At the r²SCAN+D3(BJ) level, the Mg-In-Sn compound Mg7In4Sn in P-3m1 shows a N(E) within ~0.4 eV of E_F of 0.313 states/eV per atom.